First-principles data

Q: What does PBEsol give for Ge₃Sn₃N₈ (R3̄m)?
A: The lowest zone-centre optic mode frequency (negative when imaginary) is 92.09 cm-1.